Computed values

## Sc3Ir2Sn [P4/mmm]
r2SCAN results
cell length a: 3.134 angstrom
c lattice constant: 11.49 angstrom
crystallographic density D_x: 9.388 g cm⁻³
⟨d_NN⟩: 2.826 angstrom
closest atom–atom distance: 2.755 angstrom

## D019 MoCo3 [P63/mmc, #194], As on the Mo site, 1 out of 6
r2SCAN results
substitution energy E_sub: 0.5 eV